First-principles data

Crystal  Space group  Theory  E$_g$^dir (r2SCAN starting bands) [eV]
Ge1 Na1  C2/c  r2SCAN meta-GGA  1.22